Q: What does GFN1-xTB (tight binding) give for InGaAlP3 in #156?
A: The bulk modulus is 71 GPa.

Q: What does SevenNet-l3i5 (machine-learned potential) give for MnRuCoGa in #160?
A: The bulk modulus is 243 GPa.

Q: What does PET-OMat-S (machine-learned potential) give for B4P3As in #156?
A: The bulk modulus is 149 GPa.

Task: estimate the PET-OMat-S (machine-learned potential) result for SrCoInO6 in #163.
Answer: bulk modulus 74 GPa